Calculated properties

DFT-PBEsol predicts that NaTiNBr (R3m, no. 160) (+1.5% biaxial strain in the (0001) plane) has a mean carrier speed at the Fermi energy of 1.519 10⁵ m/s, a largest atomic spin magnetic moment of 0.688 Bohr magnetons, an energy relative to the unstrained structure of 4.054 meV per atom and an avg. in-plane stress (+ = tension) of 3.077 GPa.
DFT-PBEsol predicts that ReMn2Si (Fm-3m, no. 225) has a mean carrier speed at the Fermi energy of 2.776 10⁵ m/s, a Hill-averaged shear modulus GH of 115.8 GPa, a Hill-averaged Young's modulus of 308.8 GPa, a second-order elastic constant C11 of 440.2 GPa, a second-order elastic constant C12 of 244.2 GPa and a second-order elastic constant C44 of 129.4 GPa.
DFT-PBE predicts that Ge3C (P3m1, no. 156) (-1.6% biaxial strain in the (0001) plane) (remark: doubtful) has a mean carrier speed at the Fermi energy of 4.834 10⁵ m/s.
DFT-PBE predicts that tetragonal titanium hydride (remark: doubtful) has a mean carrier speed at the Fermi energy of 2.426 10⁵ m/s.
DFT-PBEsol predicts that Ti2SiSn (Pmmm) (remark: doubtful) has a mean carrier speed at the Fermi energy of 3.464 10⁵ m/s.
DFT-PBE gives L11 NiCu (at 1.5 GPa) a mean carrier speed at the Fermi energy of 3.442 10⁵ m/s and a largest atomic spin magnetic moment of 0.163 Bohr magnetons.
SCAN predicts that niobium-germanium (Pm-3m, no. 221) (remark: doubtful) has a mean carrier speed at the Fermi energy of 3.294 10⁵ m/s.
DFT-PBE predicts that AgInOS (P3m1, no. 156) (remark: doubtful) has a mean carrier speed at the Fermi energy of 2.852 10⁵ m/s.
DFT-PBE predicts that nickeline (NiAs) (P63/mmc) (+1.5% uniaxial strain along [11-20]) (remark: doubtful) has a mean carrier speed at the Fermi energy of 5.225 10⁵ m/s.
DFT-r2SCAN predicts that NaCa (P4/mmm, no. 123) (on the lattice of SrCa) (remark: doubtful) has a mean carrier speed at the Fermi energy of 6.093 10⁵ m/s.
WC gives L12 Pd3Sn (Pm-3m, no. 221) (on the lattice of Pd3Ga) a mean carrier speed at the Fermi energy of 2.629 10⁵ m/s.
DFT-PBE predicts that 1T-titanium diselenide (P-3m1, no. 164) (remark: doubtful) has a mean carrier speed at the Fermi energy of 4.205 10⁵ m/s.
rev-vdW-DF2 predicts that AuGaO2 (P4mm, no. 99) has a mean carrier speed at the Fermi energy of 2.217 10⁵ m/s.
revPBE+SOC gives dhcp palladium (+3% biaxial strain in the (0001) plane) (remark: doubtful) a mean carrier speed at the Fermi energy of 2.037 10⁵ m/s.
DFT-PBE gives dhcp aluminum (P63/mmc, no. 194) (remark: doubtful) a mean carrier speed at the Fermi energy of 12.61 10⁵ m/s.
DFT-PBE predicts that MnCoAlSi (F-43m, no. 216) has a mean carrier speed at the Fermi energy of 3.094 10⁵ m/s, a Hill-averaged shear modulus GH of 113.4 GPa, a Hill-averaged Young's modulus of 287.7 GPa, a second-order elastic constant C11 of 343.3 GPa, a second-order elastic constant C12 of 138.7 GPa and a second-order elastic constant C44 of 121.5 GPa.
DFT-PBEsol gives Pt3Ag (Cmmm, no. 65) (remark: doubtful) a mean carrier speed at the Fermi energy of 4.587 10⁵ m/s.
DFT-PBEsol predicts that PbGeNAs (P3m1) (remark: doubtful) has a mean carrier speed at the Fermi energy of 9.650 10⁵ m/s.
DFT (LDA) gives Ag2AuSn (P3m1) (+1% biaxial strain in the (0001) plane) a mean carrier speed at the Fermi energy of 10.59 10⁵ m/s.
DFT-r2SCAN predicts that Gd2SeP (R-3m, no. 166) (+1.5% biaxial strain in the (0001) plane) has a mean carrier speed at the Fermi energy of 6.065 10⁵ m/s and a largest atomic spin magnetic moment of 6.808 Bohr magnetons.
DFT (LDA) gives TiCo2Bi (Fm-3m, no. 225) a mean carrier speed at the Fermi energy of 1.591 10⁵ m/s.
PW91 predicts that PdInSi (I4mm, no. 107) (remark: doubtful) has a mean carrier speed at the Fermi energy of 9.096 10⁵ m/s.
rev-vdW-DF2 gives indium (I41/amd, no. 141) (remark: doubtful) a mean carrier speed at the Fermi energy of 12.08 10⁵ m/s.
AM05 predicts that InBSb2 (R3m) (remark: doubtful) has a mean carrier speed at the Fermi energy of 4.508 10⁵ m/s.